- bare amorphous InGaZnO4, C atom (bonded to 3 H and C; C-C 1.52 Å) of intact adsorbed SiH3(NiPr2), coverage 0.86 per nm²: r²SCAN ΔSCF on r²SCAN+rVV10 geometries (remark: its lab check passed, but had no case like this; one small patch, and a learned potential made the glass; partly dissociated, with a bond stretched by over 18%; at best metastable, as a reacted form is lower; a bond of the surface opens) C 1s XPS binding energy referred to the vacuum level of the surface before adsorption and calibrated to a single measured peak 291.19 eV
- alpha-quartz silicon(IV) oxide in P3$_{2}$21, oxygen self-interstitial ($\mathrm{O_{i}}$), total spin moment of 1 μB in the -1 charge state and 0 μB in the -2 charge state, with a metastable structure in the -1 charge state: HISS (remark: this method missed its lab check) (−/2−) CTL above the VBM 5.07 eV, (−/2−) CTL below the CBM 3.90 eV
- oxygen interstitial in an amorphous Al$_{2}$O$_{3}$ capacitor stack with W(110) electrodes, 1.5 Å from the outermost electrode layer at interface 2, areal density 8.8×10¹³ cm⁻²: HSE06 (remark: one site in one model; only its sign was checked against measurements) Δφ$_{bn}$ (positive if EWF rises) 0.18 eV
- the reaction Ru(Me-amd)2(CO)2(g) + 2 BH3(g) → Ru(s) + 2 BH2N(C(CH3)(NCH3))(CH3)(g) + 2 CO(g) + H2(g), Me-amd: N,N'-dimethylacetamidinate: optB88-vdW//rev-vdW-DF2 (remark: this method missed its lab check, putting depositions too far uphill) reaction energy (electronic) -1.24 eV, ΔG at 200 °C with each gas at 1 bar -2.59 eV, ΔG at 300 °C with each gas at 1 bar -2.86 eV, ΔG at 400 °C with each gas at 1 bar -3.12 eV
- sulfur substituting for ruthenium at the Σ7 (321)[-111] symmetric tilt grain boundary in CsCl-type RuAl, one solute per 1.00 nm² of boundary area: PBEsol (remark: not checked against measurements) impurity segregation energy at the most favourable site with respect to a substitutional lattice site in bulk RuAl (negative = exothermic) -1.45 eV